Compound; Symmetry; Functional; Result
PtNi3; P2/m, #10; revTPSS; "density of states within about 0.2 eV of the Fermi level 1.231 states/eV per atom; mean Fermi velocity 3.069 10⁵ m/s; spin polarisation near the Fermi level -55.94 %; largest spin moment on one atom 0.711 μB"
Pt3Ni12Al; P4/mmm, #123; GGA-PBE; "lattice constant a 3.629 Å; lattice constant c 14.46 Å"
TaBiAs2O10; Pm, #6; GGA-PBE; mean distance from the As site to its 2 nearest neighbours 1.779 Å
AgZnSi; P-6m2, #187; PET-MAD-S 1.6 (machine-learned potential); formation energy 0.28 eV per atom